DFT results

| Compound | System | Method | Voronoi spin population of the atom [electrons] |
|---|---|---|---|
| elemental silicon (Si) | substitutional tin dopant paired with a substitutional zinc dopant, charge -1, spin 1/2, about C3v symmetry, nucleus: Si with 4 Si at 2.35 to 2.36 Å, 3.91 Å from the atom with the most spin, mean of 3 alike | PBEsol on HSE06 geometries | 0.028 |